First-principles data

* I adsorbed on clean Ir(111), coverage 7.9 nm⁻², A = 0.76 nm² per surface cell: RPBE//r2SCAN+rVV10 (remark: r2SCAN+rVV10 missed its lab check on level shifts) WF 4.27 eV, work function change relative to the unmodified surface -1.09 eV
* gaseous AsCl2(NEtMe), name: dichloro(ethylmethylamino)arsine: binary-encounter-Bethe (BEB) theory on Hartree-Fock orbitals with an ωB97M-V threshold (remark: not checked against measurements) total EI cross section (10 eV) 0.136 Å², total EI cross section (12 eV) 0.614 Å², total EI cross section (15 eV) 2.42 Å², total EI cross section (20 eV) 6.78 Å², total EI cross section (30 eV) 13.1 Å², total EI cross section (50 eV) 18.4 Å²
* the reactant complex of the gas-phase oxidative addition Rh(C2H4)(acac) + SiH2Cl2 → Rh(SiH2Cl)(C2H4)(acac)Cl, singlet; acac: acetylacetonate: PBE0-D3(BJ)//ωB97X-D3(BJ) (remark: not checked against measurements) 298 K enthalpy referenced to the isolated reactants -183.7 kJ mol⁻¹
* SiHMe3 adsorbed on a free monolayer of MoS2, molecular adsorption, coverage 0.72 nm⁻²: ωB97M-V//r2SCAN+rVV10 (remark: not checked against measurements) adsorption energy (negative if bound) -0.40 eV
* aqueous oxidation of the Ge-Si bond of GeH-Si at a corner of a ten-atom cage cut from silicon and capped with H, as on a (111) face, with Si elsewhere (a cluster model of SiGe) by peracetic acid, 3 extra explicit H2O, [etchant] = 1 M, multistep oxidation pathway: LC-ωPBE-D3(BJ)/SMD//B3LYP-D4 (remark: this method missed its lab check; ωB97M-V's barriers for Ge and SiGe are far above those from measured etch rates) largest free energy barrier at 25 °C measured from the reactants or any preceding minimum 137.4 kJ mol⁻¹, log10(k_Eyring/s⁻¹) per bond at 25 °C with 1 mol/L etchant -11.3
* F_O in amorphous In-Ga-Zn-O (In:Ga:Zn = 3:1:1), in place of an O atom that was bonded to four In atoms at 2.10, 2.18, 2.23 and 2.40 Å: HISS (remark: a learned potential made the glass; not checked against measurements; one site in one model) reaction energy for filling the oxygen vacancy with ½F2 (charge state 0 → +1, Fermi level at the CBM, negative if favorable) -4.66 eV, reaction energy for filling the oxygen vacancy with ½F2 (charge state +2 → +1, Fermi level at the CBM, negative if favorable) -4.85 eV
* wurtzite aluminum nitride, interstitial Al (Al(i)), charge +2, spin 1/2, about C3v symmetry, nucleus: N with 4 Al at 1.87 to 1.89 Å, 5.7 Å from the atom with the most spin, mean of 3 alike: hybrid DFT (HSE06) (remark: this charge is never the stable one) quadrupolar coupling constant CQ for nitrogen-14 -0.17 MHz, asymmetry parameter of the electric-field-gradient (EFG) tensor 0.24, net spin within the atom's Voronoi cell 0.006 electrons, s-projected spin magnetization within the atom's PAW sphere 0.001 electrons, p contribution to the site's PAW-sphere spin magnetisation 0.003 electrons
* In in place of Ga at the 180° domain wall on (21-30) in wurtzite GaN, an IDB* with a kink every 2½ cells, whose step moves those kinks, charge 0, one defect per 87 Å² of wall: r2SCAN+rVV10 (remark: not checked against measurements) Eb (wall step through the defect, easier direction) 1.069 eV, ΔE‡ of the domain-wall step through the defect, harder direction 1.075 eV, highest overall energy barrier for domain-wall motion past the defect in the easier direction 1.288 eV, overall migration barrier of the domain wall past the defect in the harder direction 1.297 eV, clean-wall barrier for an equal wall area 1.138 eV